{"formula": "BN", "sg": "F-43m", "case": "S on N's site next to interstitial H, charge +1, spin 1/2, about Cs symmetry, nucleus: B with 3 N at 1.52 to 1.54 Å and 1 S at 1.78 Å, 2.57 Å from the atom with the most spin", "xc": "r2SCAN on HSE06 geometries", "remark": "this charge is never the stable one; in a test radical the isotropic part was over 25% off the all-electron value", "isotropic ¹¹B hyperfine coupling a [MHz]": 18.7, "axial ¹¹B hyperfine coupling b (A∥ = a + 2b) [MHz]": 2.03}
{"formula": "diamond (C)", "case": "Si on a lattice site adjacent to B on a lattice site, charge 0, spin 1/2, about C3v symmetry, nucleus: B with 3 C at 1.54 Å and 1 Si at 1.83 Å, part of the defect and with the most spin", "xc": "PBEsol on HSE06 geometries", "isotropic ¹¹B hyperfine coupling a [MHz]": 16.9, "axial ¹¹B hyperfine coupling b (A∥ = a + 2b) [MHz]": 23.5, "quadrupole coupling eQVzz/h of ¹¹B [MHz]": 1.34, "net spin on the atom (in its Voronoi cell) [electrons]": 0.258}